[DD-RSH-CAM] ZnTe, antimony incorporated on the tellurium sublattice: shortest Sb–Zn separation, defect charge +1 = 2.62 Å, off-center displacement of Sb (charge state +1) = 0.07 Å, shortest Sb–Zn separation, defect charge 0 = 2.57 Å, off-center displacement of Sb (charge state 0) = 0.06 Å